Calculated properties

Q: What does HSE06 give for Y₇LuC₃N [R3m]?
A: The density of states N(E) averaged over approximately EF ± 0.4 eV is 0.472 states/eV per atom.

Q: What does PBEsol give for Co₃Cu₈ [C2/m]?
A: The density of states N(E) averaged over approximately EF ± 0.4 eV is 0.761 states/eV per atom, the electron spin polarization in an energy window around EF is -58.96 % and the maximum local spin moment is 1.690 Bohr magnetons.

Q: What does PBEsol give for Mn3Cu [Pmmn] (on the lattice of Ni3Cu) (remark: doubtful)?
A: The density of states N(E) averaged over approximately EF ± 0.4 eV is 1.128 states/eV per atom, the electron spin polarization in an energy window around EF is 6.39 % and the maximum local spin moment is 1.116 Bohr magnetons.

Task: estimate the vdW-DF-cx result for W₆CoPtNi₄ [Amm2] (-3% biaxial strain in the (100) plane).
Answer: density of states N(E) averaged over approximately EF ± 0.4 eV 0.804 states/eV per atom

Task: estimate the HSE06 result for CdHgSe₂ [P4/mmm].
Answer: density of states N(E) averaged over approximately EF ± 0.4 eV 0.279 states/eV per atom

Task: estimate the rMS-RPBEl result for FeSnPb [Ima2] (spins alternating (110) planes).
Answer: density of states N(E) averaged over approximately EF ± 0.4 eV 0.717 states/eV per atom and maximum local spin moment 2.559 Bohr magnetons

Task: estimate the r2SCAN+SOC result for CeFe₂Al₃ [P6/mmm] (remark: doubtful).
Answer: density of states N(E) averaged over approximately EF ± 0.4 eV 1.050 states/eV per atom, maximum local spin moment 2.432 Bohr magnetons and maximum absolute site-resolved orbital moment m_orb 0.159 Bohr magnetons

Q: What does r2SCAN give for IrRh₃Al₁₂ [Imm2] (+1.8% shear strain between [100] and [001])?
A: The density of states N(E) averaged over approximately EF ± 0.4 eV is 0.188 states/eV per atom, the total energy per atom referenced to zero strain is 0.836 meV/atom and the shear stress is 0.954 GPa.

Q: What does HSE06 give for InGaAs2 [Imma]?
A: The density of states N(E) averaged over approximately EF ± 0.4 eV is 0.447 states/eV per atom.

Q: What does r2SCAN give for In₅Sb₃S [P6₃/mcm] (on the lattice of Sc5Sb3S)?
A: The density of states N(E) averaged over approximately EF ± 0.4 eV is 0.353 states/eV per atom.

Q: What does WC give for NiBi₂O₆ [P4₂/mnm] (no spin)?
A: The density of states N(E) averaged over approximately EF ± 0.4 eV is 0.456 states/eV per atom.

Task: estimate the LDA result for SrCu₂O₃ [Pmmn].
Answer: density of states N(E) averaged over approximately EF ± 0.4 eV 0.304 states/eV per atom

Q: What does PBEsol give for MnRu₂Li [R3̄m] (at 9 GPa)?
A: The density of states N(E) averaged over approximately EF ± 0.4 eV is 0.985 states/eV per atom and the maximum local spin moment is 1.240 Bohr magnetons.

Task: estimate the TM result for Mg2CaBN3 [P63/mmc].
Answer: density of states N(E) averaged over approximately EF ± 0.4 eV 0.207 states/eV per atom

Q: What does HSE12s give for Y4Co2Sn5 [C2/m]?
A: The density of states N(E) averaged over approximately EF ± 0.4 eV is 0.422 states/eV per atom.

Task: estimate the LDA result for Y₆GeTe₃Se₂ [C2/m].
Answer: density of states N(E) averaged over approximately EF ± 0.4 eV 0.407 states/eV per atom

Q: What does MS-PBEl give for MnFePtPd [Imm2]?
A: The density of states N(E) averaged over approximately EF ± 0.4 eV is 0.706 states/eV per atom and the maximum local spin moment is 3.841 Bohr magnetons.

Task: estimate the r2SCAN result for Sc₉Al₃N₂ [P3̄m1].
Answer: density of states N(E) averaged over approximately EF ± 0.4 eV 0.768 states/eV per atom

Task: estimate the PBEsol result for NbMoSiC₃ [P3m1] (P3m1 order with 36% unlike pairs) (remark: doubtful: a label or description may not fit the structure that was computed).
Answer: density of states N(E) averaged over approximately EF ± 0.4 eV 0.482 states/eV per atom and relative energy vs. the P3m1 ordering with 14% heteroatomic pairs 4.657 meV/atom

Q: What does r2SCAN give for Nb₄GaC₃ [P6₃/mmc] (-1.6% biaxial strain in the (0001) plane)?
A: The density of states N(E) averaged over approximately EF ± 0.4 eV is 0.304 states/eV per atom, the total energy per atom referenced to zero strain is 9.792 meV/atom and the direction-averaged in-plane stress σip (positive for tension) is -7.658 GPa.

Q: What does HSE06 give for CrBiTe₂ [R3̄m] (at 3 GPa)?
A: The density of states N(E) averaged over approximately EF ± 0.4 eV is 0.232 states/eV per atom and the maximum local spin moment is 3.123 Bohr magnetons.

Q: What does PBEsol give for weberite-type Ag₂Te₂O₇ (+1.5% biaxial strain in the (001) plane) (remark: doubtful: the average over energy may be far from the value at the Fermi level itself, and can even change the other way)?
A: The density of states N(E) averaged over approximately EF ± 0.4 eV is 0.326 states/eV per atom.

Q: What does PBEsol give for La₄SbS₇ [P4̄m2] (on the lattice of La4AsS7)?
A: The density of states N(E) averaged over approximately EF ± 0.4 eV is 0.206 states/eV per atom.

Task: estimate the r2SCAN+SOC result for CrAl₂ [Pnma] (spins ferromagnetic).
Answer: density of states N(E) averaged over approximately EF ± 0.4 eV 0.462 states/eV per atom, maximum local spin moment 2.123 Bohr magnetons and maximum absolute site-resolved orbital moment m_orb 0.004 Bohr magnetons

Task: estimate the vdW-DF-C09 result for Lu8AsP3Sb4 [I4/mmm].
Answer: density of states N(E) averaged over approximately EF ± 0.4 eV 0.134 states/eV per atom

Q: What does LDA give for NbW₃Se₆Te₂ [P6̄m2] (remark: doubtful: the average over energy may be far from the value at the Fermi level itself, and can even change the other way)?
A: The density of states N(E) averaged over approximately EF ± 0.4 eV is 0.262 states/eV per atom.

Task: estimate the LDA result for AlTeS [P2₁/c] (remark: doubtful).
Answer: density of states N(E) averaged over approximately EF ± 0.4 eV 0.193 states/eV per atom

Q: What does PBEsol give for RuBi₂O₆ [C2/m] (+1.6% biaxial strain in the (100) plane)?
A: The density of states N(E) averaged over approximately EF ± 0.4 eV is 0.355 states/eV per atom, the total energy per atom referenced to zero strain is 4.700 meV/atom and the direction-averaged in-plane stress σip (positive for tension) is 3.789 GPa.

Q: What does HSE06 give for HfCrNi6 [Pmm2] (on the lattice of TaCrNi6)?
A: The density of states N(E) averaged over approximately EF ± 0.4 eV is 0.304 states/eV per atom, the electron spin polarization in an energy window around EF is -7.35 % and the maximum local spin moment is 3.211 Bohr magnetons.

Task: estimate the HSE12 result for HfZr₃Si₈ [P1̄].
Answer: density of states N(E) averaged over approximately EF ± 0.4 eV 0.208 states/eV per atom

Q: What does LDA give for Fe₉Co₂Pd [P4/mmm]?
A: The density of states N(E) averaged over approximately EF ± 0.4 eV is 0.989 states/eV per atom, the electron spin polarization in an energy window around EF is -15.46 %, the shear modulus (VRH average) is 92.84 GPa, the modulus of elasticity (Hill average) is 245.1 GPa, the elastic stiffness c11 is 361.1 GPa and the elastic stiffness c12 is 108.9 GPa.

Task: estimate the r2SCAN result for Cu₂Al₉ [P2₁/c].
Answer: density of states N(E) averaged over approximately EF ± 0.4 eV 0.317 states/eV per atom